First-principles data

| crystal | space group | system | method | result |
|---|---|---|---|---|
| HZO | #65 | - | mBJ | theoretical bandgap energy 4.54 eV |
| zinc germanium nitride | #187 | in the ZnSiN2 lattice | revTPSS | DOS within ~0.2 eV of EF 0.274 states/eV per atom; average Fermi velocity 4.387 10⁵ m/s |
| Al3As2Sb | I-4m2 | +1% biaxial strain in the (001) plane | LDA | total energy per atom referenced to zero strain 1.542 meV/atom; half-trace of the in-plane stress tensor (compression negative) 1.007 GPa |
| MgMnSnO4 | #74 | - | PBE+U | E_form -2.39 eV/atom |